DFT results

Formula, Space group, Theory, "Near-Fermi-level density of states (DOS, window half-width ≈ 0.2 eV) [states/eV per atom]", Mean Fermi speed [10⁵ m/s]
TaAs (tantalum monoarsenide), R3m, OFR2, 0.459, 3.088
AgNi2Sn, P4/mmm, r²SCAN+rVV10, 0.628, 3.838